Calculated properties

Within r²SCAN, a Ta interstitial defect in rhombohedral LaAlO₃ (R3̄c, no. 167) (remark: the spin is unsure; a lower state may be missing; the guest may have taken a host atom's site; this charge state isn't settled) is found to have a local magnetic moment on the Ta atom in charge state +4, within its PAW sphere of 0.02 μB.